Computed values

[PET-MAD-S 1.6 (machine-learned potential)] rhombohedral Cd2Zn4S5Se (R3m): isotropic shear modulus μ (Hill approximation) = 24.96 GPa, polycrystalline Young's modulus (Hill) = 66.49 GPa, C11 = 99.32 GPa, C12 = 49.15 GPa, C13 = 43.34 GPa, C33 = 124.7 GPa
[rVV10] trigonal Ti3S2Se3Te (P3m1) (remark: without LO-TO splitting): ω_max(Γ) = 332 cm⁻¹